zinc-blende InP (F-43m), Sb on In's site, charge 0, atom: P with 3 In at 2.57 Å and 1 Sb at 2.65 Å, 2.7 Å from the defect by r2SCAN ΔSCF (remark: such values missed their lab check, which had only other elements; one k-point can split like atoms by about 0.3 eV) -> P 2p XPS chemical shift relative to the defect-free host -0.08 eV, initial-state P 2p binding-energy shift with respect to the pristine crystal 0.19 eV, final-state contribution to the P 2p core-level shift relative to the perfect crystal -0.27 eV
β-Si3N4, substitutional P on the N site (PN), charge 0, on the N site with 3 Si at 1.73 to 1.74 Å, atom: P with 3 Si at 2.09 to 2.10 Å, part of the defect by PBEsol ΔSCF on r2SCAN geometries (remark: such values missed their lab check, which had only other elements) -> P 2p core-level shift with respect to P_Si in the +1 charge state -5.91 eV
GaP, P on the Ga site (PGa), charge 0, atom: P with 3 Ga at 2.32 Å, 2.2 Å from the defect by r2SCAN ΔSCF (remark: such values missed their lab check, which had only other elements) -> P 2p XPS chemical shift relative to the defect-free host -0.85 eV, initial-state P 2p binding-energy shift with respect to the pristine crystal -0.87 eV, final-state contribution to the P 2p core-level shift relative to the perfect crystal 0.02 eV
4H-SiC (P63mc), O–P defect pair (O(i)–P(Si)), 4H polytype, charge +1, on the Si site with 4 C at 1.88 to 1.89 Å and the C site with 4 Si at 1.88 to 1.90 Å, atom: P with 4 C at 1.78 to 1.82 Å, part of the defect by PBEsol ΔSCF on r2SCAN geometries (remark: such values missed their lab check, which had only other elements) -> P 2p core-level shift with respect to P_Si in the +1 charge state -0.18 eV
alpha-quartz SiO2, P–C defect pair (PSi–CSi), charge +1, atom: P with 4 O at 1.47 to 1.58 Å, part of the defect by r2SCAN ΔSCF (remark: such values missed their lab check, which had only other elements) -> P 2p core-level shift with respect to P_Si in the +1 charge state -1.78 eV, initial-state term of ΔEB(P 2p) (reference: P on the Si site, defect charge +1) -1.78 eV, final-state relaxation contribution to the P 2p BE shift (reference: P on the Si sublattice at charge +1) 0.00 eV